Computed values

Ga2InN2As (#44), biaxially strained by +1.5% in the (001) plane; r2SCAN; longest As–neighbour distance in the first coordination sphere 2.556 angstrom; strain perpendicular to the (001) plane -1.979 %
Al4P2AsSb (#38), biaxially strained by -0.75% in the (001) plane; r2SCAN; longest As–neighbour distance in the first coordination sphere 2.481 angstrom; strain perpendicular to the (001) plane 0.705 %
LuYLi6As4 (#12), biaxially strained by +2% in the (100) plane; HSE06; longest As–neighbour distance in the first coordination sphere 3.032 angstrom; strain perpendicular to the (100) plane -0.671 %
AsCl2Br (#1), at p = 6 GPa; HSE06+D3; longest As–neighbour distance in the first coordination sphere 2.349 angstrom; ΔV/V0 -34.57 %
GeAsSe (#52), +0.75% [010] uniaxial strain; r2SCAN+D3(BJ); longest As–neighbour distance in the first coordination sphere 2.471 angstrom; avg. transverse strain εT -0.217 %
Ga2Al3As3Sb2 (Imm2), +1.5% biaxial strain in the (001) plane; HSE06; longest As–neighbour distance in the first coordination sphere 2.513 angstrom; strain perpendicular to the (001) plane -1.392 %
Na2AsPS4 (#1), +2% [001] uniaxial strain; r2SCAN; longest As–neighbour distance in the first coordination sphere 2.353 angstrom
As2Se3 (C2/m), -1% uniaxial strain along [010]; r2SCAN+D3(BJ); longest As–neighbour distance in the first coordination sphere 2.849 angstrom; avg. transverse strain εT 0.388 %
In4PAsSb2 (#25), biaxially strained by +1% in the (001) plane; r2SCAN; longest As–neighbour distance in the first coordination sphere 2.681 angstrom; strain perpendicular to the (001) plane -1.095 %
B3AlP3As (#38); r2SCAN; longest As–neighbour distance in the first coordination sphere 2.267 angstrom
La4PAsSb2 (P2/m), +1% uniaxial strain along [001]; r2SCAN; longest As–neighbour distance in the first coordination sphere 3.123 angstrom; avg. transverse strain εT -0.283 %
Ga3InNAs3 (#6), biaxially strained by +1% in the (010) plane; r2SCAN; longest As–neighbour distance in the first coordination sphere 2.681 angstrom; strain perpendicular to the (010) plane -0.576 %
AlIn3Sb2As2 (#5), at p = 1 GPa; HSE06; longest As–neighbour distance in the first coordination sphere 2.650 angstrom; ΔV/V0 -1.767 %
Sc4PAs3 (Cmmm), +3% uniaxial strain along [010]; r2SCAN; longest As–neighbour distance in the first coordination sphere 2.829 angstrom; avg. transverse strain εT -0.430 %
Al4NAs3 (#38); r2SCAN; longest As–neighbour distance in the first coordination sphere 2.490 angstrom
Al5P3As2 (Imm2), at 4 GPa; r2SCAN; longest As–neighbour distance in the first coordination sphere 2.417 angstrom; ΔV/V0 -4.213 %